Calculated properties

Calculations on Ama2 Sr2SnS4(010) deposited on Cmcm InI(010) with r2SCAN+rVV10 yield an ideal work of separation (W_sep) of 0.405 J/m^2, a smallest cross-interface atomic separation of 2.84 Å and a dipole potential step across the interface of -0.807 eV.

With a dielectric-dependent hybrid + spin-orbit coupling, we obtain for the interface of β-Al0.75In0.5Ga0.75O3 with β-Al1.25In0.5Ga0.25O3 (substrate: β-Al0.5Ga1.5O3(010)) (remark: this method failed a lab check: barrier for holes) a hole barrier from β-Al0.75In0.5Ga0.75O3 into β-Al1.25In0.5Ga0.25O3 of 0.231 eV.